First-principles data

SiH₃OH* dissociation into SiH₃* and OH* on Ru(101̄5) by optB88-vdW//rev-vdW-DF2 (remark: the same calculation in rev-vdW-DF2 missed its lab check; it probably has a faster way to split; only an estimate, as no saddle converged; a reactant or product has no intact minimum) -> transition-state energy referenced to the vapour-phase reactant -1.50 eV
baddeleyite-type HfO₂, pair made of a substitutional nitrogen impurity at the oxygen site and a substitutional silicon impurity at the hafnium site, charge +3, at a 3-fold site of O, C1 symmetry, atom: the defect's Si, with 4 O and 1 N as neighbours by r2SCAN -> Einstein frequency along the stiffest axis (all other atoms fixed) 604 cm^-1, Einstein wavenumber along the intermediate principal axis (all other atoms fixed) 540 cm^-1, lowest vibrational wavenumber from the single-atom partial Hessian (all other atoms frozen) 483 cm^-1
amorphous GaZnO_x (Ga/Zn = 1/5), Ga atom (bonded to 4 O; 3.94 Å from the defect) at an O vacancy holding one H (charge -1; as H on metal; the missing O was bonded to 4 Zn; nearest metals Zn at 1.4 Å, Zn at 1.6 Å, Zn at 1.8 Å, Zn at 2.2 Å and Zn at 3.6 Å) by r2SCAN (remark: such values missed their lab check; a learned potential made the glass; metals trap two of the electrons, and in HSE06 such forms are almost never as stable as charge +1) -> ⁷¹Ga QCC (C_Q) 24.7 MHz, EFG tensor asymmetry 0.51
4H-SiC [P63mc], Al on Si's site, on the 2b site with 4 C neighbours at a mean 1.89 Å by HSE06 (remark: a further charge may be stable; not checked against measurements) -> q_max (stable charge states) 0.00 e, lowest thermodynamically stable charge state -1 e
amorphous oxide with a metal composition of In:Ga:Zn = 1:1:2, O atom (bonded to 1 Ga and 2 Zn; 2.92 Å from the defect) at interstitial H (charge -1; as a hydroxyl; nearest metals Zn at 2.4 Å, Ga at 2.6 Å, Ga at 2.7 Å, Zn at 3.0 Å and Ga at 3.0 Å) by r2SCAN (remark: not checked against measurements; a learned potential made the glass; metals trap two of the electrons, and in HSE06 such forms are almost never as stable as charge +1; without the cell's charged background, about 0.2 eV higher per unit of positive charge; with the core hole its sign may differ) -> initial-state oxygen 1s core-electron binding energy minus its mean value in the film without defects -0.46 eV, ΔE_B(O 1s, initial state) with respect to the same site in the defect-free cell 0.05 eV
the gas-phase ion-pair formation e⁻ + ZrHCl → ZrCl⁺ + H⁻ + e⁻ by r2SCAN-D4//ωB97X-D3(BJ) (remark: not checked against measurements) -> thermodynamic threshold (T = 0 K) 8.96 eV
rutile TiO₂ supercell (8 formula units) with 2 Ga and 1 Mo substituting for Ti atoms, Imm2 symmetry, lowest in energy of the configurations tested, relaxed at zero stress by PBEsol (remark: not checked against measurements) -> lowest Γ-point optical phonon frequency (24-atom cell, no LO-TO splitting) 44 cm^-1, highest optical phonon frequency at q = 0 (24-atom cell, no non-analytical correction) 847 cm^-1
InGaZnO₄ (amorphous, 6.9 surface OH per nm²), Si atom (bonded to 4 F, and to O of the surface) of intact adsorbed SiF4, coverage 0.86 × 10¹⁴ cm⁻² by HSE06 ΔSCF on r2SCAN+rVV10 geometries (remark: its lab check passed, but had no case like this; one small patch, and a learned potential made the glass; the surface is metastable, as it has a lower form; a bond of the surface opens) -> silicon 2p3/2 ionisation energy referred to the adsorbate-free surface's vacuum level after calibration against a single measured line 108.73 eV